Simulation summary

Crystal & Symmetry & Functional & Average Zr Bader charge [e] & Average Bi Bader charge [e] \\
\hline
ZrBi4 & I-42m & r2SCAN+rVV10 & 1.37 & -0.34 \\